Calculated properties

| Compound | Symmetry | System | Theory | Remark | Result |
|---|---|---|---|---|---|
| 3C-silicon carbide | F-43m, #216 | Mo(Si), spin magnetic moments of 0 and 1 μB in charge states +2 and +1, respectively | DD-r2SCAN + one-dimensional multiphonon theory with HSE06 coupling | other routes probably dominate; such values missed their lab check badly, and real capture can be far faster | direct multiphonon hole capture cross-section at room temperature, charge state +1 1.9e-24 cm² |
| amorphous indium gallium zinc oxide with an atomic ratio of In:Ga:Zn = 2:1:2 | - | Ga atom (bonded to 5 O; 2.75 Å from the defect) at an O vacancy with one H 3.2 Å away (charge -1; as H on metal; the missing O was bonded to 1 In, 1 Ga and 2 Zn; the metals nearest to the vacant site are Ga at 1.5 Å, In at 1.9 Å, Zn at 2.2 Å, In at 3.0 Å and In at 3.6 Å) | r2SCAN | not checked against measurements; a learned potential made the glass; metals trap two of the electrons, and in HSE06 such forms are almost never as stable as charge +1; without the cell's charged background, about 0.2 eV higher per unit of positive charge; with the core hole its sign may differ | Ga 1s binding energy shift in the initial-state approximation, relative to the Ga mean in the pristine film 0.07 eV; Ga 1s binding energy shift in the initial-state approximation, relative to the same atom without the defect 0.33 eV |
| additional nickel atom in the amorphous ZrO2 matrix | - | E_F halfway between the valence and conduction band edges | r2SCAN | not checked against measurements; a learned potential made the glass | lowest-energy charge state 2 e |
| AlN(10-10) with one OH on each top Al and one H on each top N, after 4.3 OH per nm² are replaced by Br | - | A = 0.93 nm² per surface cell | r2SCAN+rVV10 | the starting surface has a lower form | Q_Bader (mean) of added Br bound to 1 Al -0.79 e; d_Br-Al (avg.), added Br bound to 1 Al 2.304 Å |
| a-SiO2 with OH:Si = 1:6 (Si36O75H6 cell) | - | reaction Si-OH + HBr → Si-Br + H2O of one molecule with one Si-OH bond, at one 1.62 Å bond picked for a low product, with the attacked Si bonded to 4 O, and the leaving O to 1 H and 1 Si at an angle of 118° to the bond, in the product | r2SCAN+rVV10 | the glass is a bond-switching model | net atomic charge on the attacked Si (Bader) 3.13 e; net Bader charge on the reacting molecule's Br -0.69 e |
| low quartz (silica) | - | P(Si)–O(i) center, total magnetization (μB): 0 for q = +1, 1 for q = 0, metastable minimum for q = 0 | DD-r2SCAN | a lower electronic state was found; one vibration describes it poorly; such barriers missed their lab check, and real ones can be far lower | E_b (Marcus), electron capture, q = +1 0.07 eV; ΔE_b for hole capture, q = 0 (classical, from potential energy curves along the configuration coordinate) 0.02 eV; activation barrier for capture of a hole at charge 0, Marcus model 0.04 eV |
| the sublimation 1/2 Mg2(tBu)4(s) → MgC8H18(g) | - | molecular crystal, space group P21/c, 4 formula units per primitive cell | r2SCAN-D4//rev-vdW-DF2 | the same calculation in rev-vdW-DF2 missed its lab check on differences between like compounds | E_sub (no ZPE or thermal corrections) 125.4 kJ/mol; sublimation enthalpy at 298 K from the static energy with a −2RT correction 120.4 kJ/mol |
| GaN(0001) at an Cl coverage of 3/4 relative to the outermost Ga atoms | - | one impact of a neutral 25 eV Ar atom, impinging along the normal, aimed 0.1 Å from the highest Ga, with the line 1.78 Å from an Cl atom 1.8 Å over the top and 1.85 Å from an Cl atom 1.8 Å over the top, surface at 0 K | r2SCAN molecular dynamics | not checked against measurements; one trajectory, not a mean | exit angle of the Cl ejected from the front (from the normal) 33 degrees; Ar reflection angle (from the surface normal) 45 °; scattering angle θ of reflected argon (from the direction of incidence) 135 ° |